crystal & space group & case & experiment & method & remark & calculated band-gap energy [eV] \\
\hline
Na7BiMg2HgTeO12 & C2 & - & - & hybrid DFT (HSE06) & - & 2.5 \\
BaCu2O4 & I41/a & - & - & r²SCANh & - & 1.9 \\
Be$_2$GeO$_4$ & Pc & - & - & hybrid DFT (HSE06) & - & 6.1 \\
Li$_4$Fe$_2$TeO$_8$ & Pbam & - & - & r²SCAN+U & - & 2.7 \\
SmInS3 & Pnma & - & - & HSE06+D3 & 4f levels left out & 1.8 \\
Ti2Ta3V3O16 & P1 & - & - & hybrid DFT (HSE06) & - & 2.5 \\
PtSn$_3$Se$_2$S$_6$ & P$\bar{3}$m1 & - & - & HSE06+D3 & - & 1.8 \\
GaGe$_2$SbTe$_6$ & P1 & - & - & hybrid DFT (HSE06) & - & 0.8 \\
Cu$_2$MgIn$_2$S$_5$ & Cm & - & - & hybrid DFT (HSE06) & - & 1.3 \\
SrSn2P2 & R-3m & - & - & hybrid DFT (HSE06) & - & 0.1 \\
Rb$_2$AgVSe$_4$ & Fddd & - & - & hybrid DFT (HSE06) & - & 2.0 \\
CdZnSi$_2$As$_4$ & I$\bar{4}$ & - & - & DD-RSH-CAM with spin-orbit coupling & - & 1.7 \\
In$_5$Ta$_5$O$_4$(CN$_2$)F$_{20}$ & P2 & nonmagnetic calculation & - & hybrid DFT (HSE06) & - & 3.7 \\
Hf$_2$TiPt$_3$Zn$_3$ & Cmcm & - & - & DFT (r2SCAN) & - & 0.0 \\
α-Mg$_3$Sb$_2$ & - & - & band gap 0.8 eV & hybrid DFT (HSE06) & - & 0.6 \\
Sc2WO6 & P321 & - & - & hybrid DFT (HSE06) & - & 4.6 \\
BaCa$_2$Cd$_4$Zn$_2$P$_6$ & C2/m & - & - & DFT (r2SCAN) & - & 1.3 \\
Ag$_2$InAlO$_4$ & P$\bar{3}$m1 & - & - & hybrid DFT (HSE06) & - & 2.0 \\
La2ZnSb4 & P-4m2 & - & - & DFT-PBEsol & - & 0.0 \\
Cs$_4$Cu$_2$Cd$_5$S$_8$ & Pban & - & - & DFT (r2SCAN) & - & 2.2 \\
Ga$_3$O$_3$(BO$_3$) & P6$_3$/m & - & - & hybrid DFT (HSE06) & - & 5.2 \\
InS$_9$ & P$\bar{3}$ & - & - & hybrid DFT (HSE06) & - & 2.8 \\
Cu$_3$Au$_3$Ta$_2$Te$_8$ & R3m & - & - & hybrid DFT (HSE06) & - & 1.6 \\
PtSe & P42/m & - & - & hybrid DFT (HSE06) & - & 1.0 \\